## CSi₃ [P4̄m2, No. 115]
GGA-PBEsol results
electronic density of states near the Fermi level (within about 0.2 eV): 0.150 states/eV per atom
⟨vF⟩: 4.041 10⁵ m/s

## PdAuSn2 [P-3m1], -1.5% uniaxial strain along [0001]
rSCAN results
electronic density of states near the Fermi level (within about 0.2 eV): 0.374 states/eV per atom
⟨vF⟩: 9.282 10⁵ m/s

## WN [P6₃mc, No. 186]
GGA-PBE results
electronic density of states near the Fermi level (within about 0.2 eV): 0.687 states/eV per atom
⟨vF⟩: 3.956 10⁵ m/s

## TiAl2 [Cmmm], on the lattice of MoAl2
AM05 results
electronic density of states near the Fermi level (within about 0.2 eV): 0.525 states/eV per atom

## Tl₂V₃Sc₃C₂ [P4̄m2, No. 115]
GGA-PBE results
electronic density of states near the Fermi level (within about 0.2 eV): 0.557 states/eV per atom
degree of spin polarisation around EF: -6.58 %
highest spin moment of any atom: 1.073 Bohr magnetons

## ScBN₂ [Cmm2, No. 35]
r²SCAN+rVV10 results
electronic density of states near the Fermi level (within about 0.2 eV): 0.187 states/eV per atom
⟨vF⟩: 3.003 10⁵ m/s

## GaBNSb [R3m, No. 160], keeping the AlBNSb lattice
r²SCAN+rVV10 results
electronic density of states near the Fermi level (within about 0.2 eV): 0.124 states/eV per atom

## PtTiSe₄ [P3̄m1, No. 164], keeping the CrPtSe₄ lattice
DFT-LDA results
electronic density of states near the Fermi level (within about 0.2 eV): 0.325 states/eV per atom

## Sn₂TiSe₆ [R3̄, No. 148]
vdW-DF2 results
electronic density of states near the Fermi level (within about 0.2 eV): 0.659 states/eV per atom

## MoPtSe₃Te [P3m1, No. 156]
rev-vdW-DF2 results
electronic density of states near the Fermi level (within about 0.2 eV): 0.576 states/eV per atom

## Cu₂CeSiGe [I4mm, No. 107]
DFT-LDA results
remark: doubtful
electronic density of states near the Fermi level (within about 0.2 eV): 1.117 states/eV per atom
degree of spin polarisation around EF: 56.97 %

## RhCoAs [P6̄2m, No. 189]
LAK results
electronic density of states near the Fermi level (within about 0.2 eV): 0.524 states/eV per atom
degree of spin polarisation around EF: -7.15 %
highest spin moment of any atom: 1.904 Bohr magnetons